Ba3GaTe4Cl (space group I4/mcm) by r2SCAN+rVV10 → net moment 0.0 μB per atom
HgF2·H2O (space group Pcca) by r2SCAN+rVV10 → net moment 0.0 μB per atom
Ti$_{3}$W$_{3}$Be$_{4}$Si$_{2}$ (space group Amm2) by DFT (r2SCAN) → net moment 0.0 μB per atom
Pr4PdO7 (space group C2/m) by r2SCAN+rVV10 (remark: 4f moments left out) → net moment 0.0 μB per atom
SrIrSb (space group Pnma) by r2SCAN+rVV10 → net moment 0.0 μB per atom
Rb$_{2}$Ti(IO$_{3}$)$_{6}$ (space group R$\bar{3}$) by DFT (r2SCAN) → net moment 0.0 μB per atom
indium monoselenide (space group P3m1) by r2SCAN+rVV10 → net moment 0.0 μB per atom
SrCaZrTiN$_{4}$ (space group P4mm) by HSEsol → net moment 0.0 μB per atom
Ba$_{2}$TaO$_{4}$ (space group I4/mmm) by DFT (r2SCAN) → net moment 0.0 μB per atom
Th$_{7}$Co$_{4}$Ge$_{2}$Si$_{7}$ (space group Pm) by DFT (r2SCAN) → net moment 0.0 μB per atom
Na$_{3}$LiBa$_{4}$Te$_{4}$F$_{4}$ (space group P$\bar{4}$2m) by r2SCAN+rVV10 → net moment 0.0 μB per atom
MgAl$_{2}$SnSb$_{4}$ (space group I$\bar{4}$) by r2SCAN+rVV10 → net moment 0.0 μB per atom
La₁₆TbIr₁₅O₄₈ (space group No. 2) by r2SCANh (remark: 4f moments left out) → net moment 0.0 μB per atom
ilmenite silver antimonate (space group R$\bar{3}$) by DFT (r2SCAN) → net moment 0.0 μB per atom
PrNiSb (space group F$\bar{4}$3m) by r2SCAN+rVV10 (remark: 4f moments left out) → net moment 0.0 μB per atom
Na$_{3}$Er$_{4}$CuPd$_{24}$O$_{32}$ (space group R3) by DFT (PBEsol) (remark: 4f moments left out) → net moment 0.0 μB per atom
CaCdHf2O6 (space group R-3) by hybrid DFT (HSE06) → net moment 0.0 μB per atom
RbSc$_{3}$Hf$_{2}$N$_{6}$ (space group P6$_{3}$/mmc) by DFT (r2SCAN) → net moment 0.0 μB per atom
MgPd$_{2}$Al$_{2}$ (space group P4/mbm) by DFT (r2SCAN) → net moment 0.0 μB per atom
Ba$_{4}$Zr$_{27}$InPb$_{4}$ (space group Cmm2) by DFT (r2SCAN) (remark: the magnetic order is undecided) → net moment 0.0 μB per atom
Ca$_{3}$Lu$_{2}$O$_{6}$ (space group C2/m) by DFT (r2SCAN) → net moment 0.0 μB per atom
Sr$_{2}$La$_{2}$Bi$_{3}$ (space group R$\bar{3}$m) by r2SCAN+rVV10 (remark: the magnetic order is undecided) → net moment 0.1 μB per atom
Ba$_{3}$SnSi$_{3}$Se (space group R3c) by r2SCAN+rVV10 → net moment 0.0 μB per atom
LaMoO$_{5}$ (space group P2$_{1}$/c) by DFT (r2SCAN) → net moment 0.0 μB per atom